First-principles data

According to RPBE, the (10-10) surface of Nb3S4 (P63/m) has an oxygen adsorption energy calculated with the RPBE functional of -2.23 eV.
According to RPBE, the (11-20) surface of ZrNiIr (P63/mmc) has an oxygen adsorption energy calculated with the RPBE functional of -1.85 eV.